Computed values

crystal, space group, case, observed, theory, result
TlCl, P6̄m2, -, "TlCl (CsCl type, Pm-3m): density 7.018 g/cm³ (298 K, X-ray density); TlCl (Pm-3m): cohesive energy 2.6 eV per atom", r²SCAN, density 6.01 g/cm³; energy above competing phases 17 meV/atom; cohesive energy 2.85 eV/atom
Zr₅Al₃B, P6₃/mcm, compare: mixture, -, GGA-PBEsol, volume in PBEsol 18.36 Å³ per atom; formation energy in PBEsol -0.492 eV per atom
Sr₅Sm₂O₈, P3̄m1, compare: mixture, -, LDA against the same mixture, energy in LDA above the mixture of its competing phases 86 meV per atom
ZnNiPt2O6, Cmmm, -, -, r²SCAN, formation energy -0.97 eV/atom